Computed values

When an O atom (bonded to 2 Si at 1.62 Å with an angle of 152°; 2.0 Å from the defect's centre; 0.1 Å into the amorphous SiO2 from the interface) at a Si dangling bond (backed by two Si and one O) with added F (charge 0; 0.2 Å into the Si from the interface) in a stack of SiO2 on Si(001) (model 3) is calculated with HSE06 hybrid DFT (remark: one small model of the interface), the IAO partial charge on O in the ground state is -0.92 e.